{"compound": "Fe4Al3", "space_group": "I4/mmm", "system": "Al_Fe–Fe_Al double antisite, charge: 0", "method": "r²SCAN", "energy to exchange two nearby atoms [eV]": 0.26}